Simulation summary

formula, space group, system, method, remark, result
ZnAl3, P4/mmm, "(110) surface, 10.0 Å film", LDA (VWN), doubtful: it includes the strain energy of another functional's geometry, γ_surf 1.05 J m-2
La3Y12Sc intermetallic, P4/mmm, "point defect v_Y^0 (site 1 of 5), 32-atom cell, from the pure elements", DFT (PBEsol), -, E_f 1.80 eV
CoCuIn, Cmcm, "Pt substituting for Co, 1 in 8", HSE12s, -, DOS within ~0.4 eV of E_F 0.261 states/eV per atom; degree of spin polarisation around E_F -0.57 %; total spin magnetic moment of the cell 1.967 μ_B; largest single-site spin moment (m_max) 2.037 μ_B
Zn2Al3, P-3m1, "(11-20) surface, 9.8 Å film", HSE06 hybrid DFT, doubtful: it includes the strain energy of another functional's geometry, γ_surf 0.88 J m-2
V3Ru2Fe2 intermetallic, R-3m, "(0001)-oriented surface, 5.9 Å film", r2SCAN meta-GGA, doubtful, workfunction 4.02 eV
YZn2Ga2, P4/nmm, "neutral Ga vacancy (4-fold site), 30-atom cell", vdW-DF2, -, DOS within ~0.4 eV of E_F 0.324 states/eV per atom
Ti10PdSb5, C2, "neutral C interstitial, 32-atom cell", DFT (PBEsol), -, DOS within ~0.4 eV of E_F 0.917 states/eV per atom
Co5Si, P4/mmm, "(101) surface, 5.0 Å film", DFT-LDA, -, magnetic moment 1.07 μB per atom